At the DFT (r2SCAN) level, Ag at the Σ3 (112)[1-10] symmetric tilt grain boundary in fcc Cu (substituting for Cu on the boundary plane, one solute atom per 0.63 nm²) (remark: this method missed its lab check) shows an E_seg vs. substitutional solute in bulk Cu (E_seg < 0: segregation favored) of -0.12 eV.
At the LAK on r²SCAN geometries level, an O atom (bonded to 1 In and 3 Zn; 3.36 Å from the defect) at an O vacancy (charge 0; the missing O was bonded to 2 In, 1 Ga and 1 Zn; nearest metals Ga at 1.6 Å, In at 1.8 Å, Zn at 2.3 Å, In at 2.7 Å and In at 3.5 Å) in a-In–Ga–Zn–O with cation ratio In:Ga:Zn = 5:1:6 (remark: such values missed their lab check; a learned potential made the glass) shows an electric quadrupole coupling constant C_Q of the O-17 nucleus of 3.16 MHz.
At the LAK on r²SCAN geometries level, an O atom (bonded to 1 In, 1 Ga and 2 Zn; 2.97 Å from the defect) at an O vacancy (charge +2; the missing O was bonded to 3 In; nearest metals In at 2.3 Å, In at 2.4 Å, In at 2.7 Å, Ga at 3.0 Å and Zn at 3.1 Å) in a-In–Ga–Zn–O with cation ratio In:Ga:Zn = 4:2:3 (remark: such values missed their lab check; a learned potential made the glass; includes a lasting rearrangement of the glass) shows an electric quadrupole coupling constant C_Q of the O-17 nucleus of 2.94 MHz.
At the hybrid DFT (HSE06) level, O_i in low-density a-InGaZnO4 (ρ = 5.24 g/cm³) (peroxide site, bond lengths at q = 0: O(1)–Ga 1.86 Å, O(1)–In 2.18 Å, O(2)–Zn 2.02 Å, O(2)–In 2.18 Å) (remark: a learned potential made the glass; not checked against measurements, and a related check on crystals missed; a single hole may be bound too weakly; one site in one model) shows a (-/0) charge transition level below the CBM of 0.50 eV, a (2-/-) charge transition level below the CBM of 1.27 eV, a (-/0) charge transition level above the VBM of 1.97 eV and a (2-/-) charge transition level above the VBM of 1.20 eV.
At the ωB97M-V//ωB97X-D3(BJ) level, gaseous Fe(C6H6) (name: (benzene)iron) (remark: a ground state's spin is unsure; spin-contaminated) shows a contribution of iron 4s atomic orbitals to the molecular orbital holding the excess electron in the relaxed anion of 66 %, a portion of the geometry-optimised anion's extra-electron orbital falling outside the shells occupied in the free atoms of 31 % and an RMS radius of the excess-electron orbital in the relaxed anion of 2.8 Å.
At the LAK level, NiAs-type RhTe (remark: not checked against measurements) shows a ballistic-limit conductance per cross-sectional area, current crossing the (0001) plane of 0.902 ×10¹⁵ S/m², a ballistic-limit conductance per cross-sectional area, current crossing the (10-10) plane of 0.627 ×10¹⁵ S/m², a ballistic-limit conductance per cross-sectional area, current crossing the (11-20) plane of 0.642 ×10¹⁵ S/m², a ballistic-limit conductance per cross-sectional area, current crossing the (10-11) plane of 0.690 ×10¹⁵ S/m² and an orientation-averaged ballistic conductance per unit area of 0.708 ×10¹⁵ S/m².
According to scalar-relativistic r²SCAN, the phosphorus–bromine neutral-atom pair in isolation (lowest of the calculated electronic states) has a highest occupied molecular orbital energy at a separation of 0.2 Å of -4.62 eV, a highest occupied molecular orbital energy at a separation of 0.25 Å of -4.11 eV, a highest occupied molecular orbital energy at a separation of 0.3 Å of -3.76 eV, a highest occupied molecular orbital energy at a separation of 0.35 Å of -4.32 eV, a highest occupied molecular orbital energy at a separation of 0.4 Å of -4.12 eV and a highest occupied molecular orbital energy at a separation of 0.45 Å of -3.90 eV.
At the ωB97M-V//ωB97X-D3(BJ) level, the gas-phase ion-pair formation e⁻ + Cu(acac)(PH3) → Cu(PH3)⁺ + acac⁻ + e⁻ (acac: acetylacetonato) (remark: not checked against measurements) shows a reaction threshold energy from thermochemistry at 0 K of 7.30 eV.
According to CCSD(T)//ωB97X-D3(BJ), the gas-phase dissociative ionization e⁻ + CH2SiH3 → SiH3⁺ + CH2 + 2 e⁻ (parent molecule: silylmethyl radical) (remark: not checked against measurements) has a reaction threshold energy from thermochemistry at 0 K of 12.23 eV.
At the DFT (r2SCAN) level, SiO2 (No. 152) (low-quartz structure, shear plane (0001), shear direction [-12-10], all other stresses zero) (remark: the indices depend on the axes' setting, which may be turned 180° about c from the usual one) shows a true shear stress τ at γ = 1.4% of 0.74 GPa, a true shear stress τ at γ = 3.5% of 1.78 GPa, a true shear stress τ at γ = 7% of 3.48 GPa and a true shear stress τ at γ = 10.5% of 5.27 GPa.
According to PBEsol ΔSCF on r²SCAN+rVV10 geometries, an S atom (in C4H9S; bonded to C, and to 3 Rh of the surface) of reacted BuSH (split into C4H9S (on Rh) and H (on Rh)) on pristine rhodium (111) substrate (adsorbed at a surface density of 1.01 × 10¹⁴ per cm²) (remark: its lab check passed, but had no case like this; other products may be lower) has a S 2p3/2 core-electron binding energy (CEBE) from E_F on a scale anchored to one measured line of 162.96 eV.
According to DFT (r2SCAN), W at the Ti position (WTi) in anatase TiO2 (No. 141) (remark: this charge state isn't settled) has a minimum W–O interatomic distance in charge state +1 of 1.92 Å and a W displacement from the ideal lattice site, charge state +1 of 0.01 Å.
According to optB88-vdW//rev-vdW-DF2, the loss of one Cl atom from adsorbed Al(C2H5)2Cl to the Al/Ir-terminated IrAl(110) surface, leaving Al(C2H5)2* and Cl* (remark: this method puts whole depositions too far uphill) has a reaction energy for separately adsorbed reactants and products of 0.29 eV.
At the PBEsol + defect scattering theory level, Ni on Al's site in Ni5Al3 (Cmmm) (the 4j Al site, with the a axis shorter than b) (remark: not checked against measurements) shows an isotropic average of the dilute-limit defect resistivity per at.% of 9.90 μΩ cm per at.%.
At the DD-r²SCAN level, Os at the Si position (OsSi) in 4H-SiC (No. 186) (Si(h) site, total magnetization 0 μ_B (q = 0) and 1 μ_B (q = -1)) (remark: such values missed their lab check) shows a reorganization energy in charge state 0, from the optimized geometry of charge state -1 of 0.28 eV, a Huang-Rhys parameter for charge state 0, from the relaxed geometry of charge state -1 of 3.4, a ħω_eff, charge state q = 0, along the 0/-1 configuration coordinate of 73 meV, a reorganization energy in charge state -1, from the optimized geometry of charge state 0 of 0.27 eV, a Huang-Rhys parameter for charge state -1, from the relaxed geometry of charge state 0 of 3.3 and a ħω_eff, charge state q = -1, along the 0/-1 configuration coordinate of 70 meV.
At the r²SCAN+rVV10 level, Mg/Ta co-substituted Pca2₁ ZrO2 (Mg on 3.12% of cation sites, Ta on 6.25% of cation sites) (fully relaxed Zr29Ta2MgO64 supercell, one special quasi-random structure) (remark: not checked against measurements) shows a B_H of 205 GPa and an arithmetic mean of the Voigt and Reuss shear moduli of 107 GPa.
At the ωB97M-V//r²SCAN+rVV10 level, H2O adsorbed on Si(100)-(2×1), with one F on each dimer atom (coverage 0.85 per nm², intact) (remark: not checked against measurements) shows an adsorption energy, negative when adsorption is favourable of -0.62 eV.
According to HISS, an Ag substitutional (AgGe) in Ge-I (overall spin moment 1 μB when the defect charge is -2, 0 μB when it is -3) (remark: such values missed their lab check) has a 0 K emission peak width (FWHM) for capture of a VBM hole by the -3 charge state of 0.08 eV.
At the PBE0-D3(BJ)//ωB97X-D3(BJ) level, the gas-phase dissociation n-C4F9 → 1-C4F8 + F (parent molecule: nonafluorobutyl radical) (remark: not checked against measurements) shows a dissociation energy at 0 K of 2.47 eV.
According to r²SCAN+SOC + Boltzmann transport with a constant mean free path, Zr2Al3 (No. 43) (at the r2SCAN equilibrium geometry, lattice constants ordered c < a < b) (remark: the same calculation in r2SCAN missed its lab check; so anisotropic that a polycrystal's value can lie far from the mean) has a low-field ordinary Hall constant at 295 K for a field applied along the a direction (positive if hole-like) of 4.70 ×10⁻¹⁰ m³/C, an ordinary Hall coefficient R_0 at 295 K in a weak field parallel to b (negative for electron-like carriers) of 2.52 ×10⁻¹⁰ m³/C, a low-field ordinary R_H (295 K, H ∥ c) of 6.67 ×10⁻¹⁰ m³/C and a direction-averaged ordinary low-field Hall coefficient R_H at 295 K (negative for electrons) of 4.63 ×10⁻¹⁰ m³/C.
According to CCSD(T)//ωB97X-D3(BJ), the gas-phase dissociation InH2(NMe2) → InH2 + NMe2 (remark: not checked against measurements) has a dissociation energy at 0 K of 2.81 eV.
According to r²SCAN+rVV10, a freestanding HfO2 membrane with (111) faces and 5 cation layers, derived from the polar oIII polymorph (Pca2_1) (polarization along c, HCl adsorbed on both sides, 3 per side per 45 Å² surface cell) (remark: not checked against measurements) has an average net cation charge from Bader analysis in cation layer 1, counted from the face with positive bound charge of 2.63 e, an average net cation charge from Bader analysis in cation layer 2, counted from the face with positive bound charge of 2.66 e, an average net cation charge from Bader analysis in cation layer 3, counted from the face with positive bound charge of 2.66 e, an average net cation charge from Bader analysis in cation layer 4, counted from the face with positive bound charge of 2.66 e and an average net cation charge from Bader analysis in cation layer 5, counted from the face with positive bound charge of 2.64 e.
According to scalar-relativistic r²SCAN, the palladium–rhenium neutral-atom pair in isolation (lowest state found, V(r)/(Z_1Z_2e²/4πε_0r)) (remark: not checked against measurements) has a φ(r = 0.9 Å) of 0.00728 and a φ(r = 1 Å) of 0.00487.
According to PBEsol (partly with r²SCAN force constants) + T-matrix and Boltzmann transport, C on Al's site in zinc-blende AlP (F-43m) (charge +1, no free-carrier scattering, 1e20 defects/cm³) (remark: the same calculation in r2SCAN missed its lab check on dopants that give free carriers; the defect's scattering is probably a little low) has a mean phonon-defect scattering rate τ⁻¹ at a frequency of 1 THz of 0.076 ns⁻¹, a mean phonon-defect scattering rate τ⁻¹ at a frequency of 1.5 THz of 0.52 ns⁻¹, a mean phonon-defect scattering rate τ⁻¹ at a frequency of 2 THz of 2.4 ns⁻¹, a mean phonon-defect scattering rate τ⁻¹ at a frequency of 3 THz of 34 ns⁻¹, a mean phonon-defect scattering rate τ⁻¹ at a frequency of 4 THz of 100 ns⁻¹ and a mean phonon-defect scattering rate τ⁻¹ at a frequency of 6 THz of 140 ns⁻¹.
At the RPBE level, the vacancy-mediated Al self-diffusion jump in Al6Re (No. 63) (2.51 Å hop between equivalent Al(8f) sites, fractional vector (0, -0.26, -0.2)) (remark: not checked against measurements) shows a migration energy E_m of 0.54 eV.
According to r²SCAN+rVV10, a supported Ir_4 cluster on a graphene sheet (most stable isomer lying flat on the surface) has a closest Ir···Ir contact within the cluster of 2.37 Å, a shortest adsorbate–C(surface) distance of 2.12 Å, a q_B(cluster) of 0.45 e, a net spin magnetization of the cluster by Hirshfeld partitioning of 1.8 μB and an energy to detach the cluster from the support with its shape held frozen (positive if bound) of 0.51 eV.
According to DFT (r2SCAN), an O atom (bonded to 1 In, 1 Ga and 1 Zn; 3.01 Å from the defect) at an O vacancy (charge +2; the missing O was bonded to 2 In and 2 Ga; nearest metals In at 2.2 Å, In at 2.5 Å, Ga at 2.5 Å, Ga at 2.6 Å and In at 3.0 Å) in amorphous In-Ga-Zn oxide (In:Ga:Zn = 2:1:1) (remark: such values missed their lab check; a learned potential made the glass; includes a lasting rearrangement of the glass) has an electric quadrupole coupling constant C_Q of the O-17 nucleus of -4.43 MHz and an asymmetry η_Q of the quadrupole coupling tensor of 0.79.
According to r²SCAN+rVV10//rev-vdW-DF2, the elementary step CH3C(O)2CHC(CH)O* + O* → CH3C(O)2CC(CH)O* + OH* on Ru(10-15) (remark: the same calculation in rev-vdW-DF2 missed its lab check) has an E_TS − E_IS, with the reactants adsorbed separately as the initial state of 1.92 eV.
At the DFT (r2SCAN) level, Pt2Te3 (No. 166) (relaxed using the r2SCAN functional) (remark: without dispersion, so weakly bound layers or chains may lie too far apart) shows a ⟨v_F⟩ of 6.21 ×10⁵ m/s.
According to scalar-relativistic r²SCAN, the hydrogen–scandium neutral-atom pair in isolation (most stable electronic state found within the spin-unrestricted approach) has an excess of α over β electrons at an interatomic distance of 0.25 Å of 2, an excess of α over β electrons at an interatomic distance of 0.3 Å of 2, an excess of α over β electrons at an interatomic distance of 0.35 Å of 2, an excess of α over β electrons at an interatomic distance of 0.4 Å of 0.00, an excess of α over β electrons at an interatomic distance of 0.45 Å of 0.00 and an excess of α over β electrons at an interatomic distance of 0.5 Å of 0.00.
According to DFT (r2SCAN), ML GeSe (structure type: SnS) (zigzag strain: +2%, armchair axis: fixed, ions relaxed, initial structure: polar) (remark: not checked against measurements) has an E_VBM − E_vac (top side) of -5.233 eV and a conduction band edge E_c relative to the vacuum level on the upper side of -3.288 eV.
At the RPBE on rescaled r²SCAN geometries level, a freestanding 1.76 nm (11-20) film of TaN (No. 187) (12 monolayers) (remark: this method missed its lab check on elements' work functions) shows an electron work function of 4.15 eV.